[r²SCAN] Hf3C2 [R-3m]: average volume per atom = 14.9 Å^3/atom
[SCAN] Ta2InAl [I-4m2]: average volume per atom = 17.7 Å^3/atom
[r²SCAN] barium bromoiodide [Pnma]: average volume per atom = 38.0 Å^3/atom
[HISS] Nb4Mn [I4/m]: average volume per atom = 16.6 Å^3/atom
[HSE] Mg4HgSTe4 [R3m]: average volume per atom = 31.7 Å^3/atom
[r²SCAN] TaNb3N4O4 [Cm]: average volume per atom = 13.5 Å^3/atom
[PET-OMat-S (machine-learned potential)] Cu4TiS4 [I-42m]: average volume per atom = 17.5 Å^3/atom
[GFN1-xTB (tight binding)] zincblende SnGe, -0.75% biaxial strain in the (110) plane: average volume per atom = 28.1 Å^3/atom